Calculations on the band of the O-H stretch of OH bonded to Ge (one mode per cell) at the reacting site after the step Ge-O-H* + HfCl4 → Ge-O-HfCl3* + HCl (earlier: GeCl4 binds at O-H and loses Cl as HCl, then H2O replaces the grafted group's Cl with OH, releasing HCl (three times)) on α-cristobalite SiO$_2$(101) with a single-silanol density of 4.9 nm⁻² (cell area 1.6 nm²) with r2SCAN+rVV10 (remark: not checked against measurements; the product may have lower forms) yield an out-of-plane IR intensity per cell of 8.1 km/mol.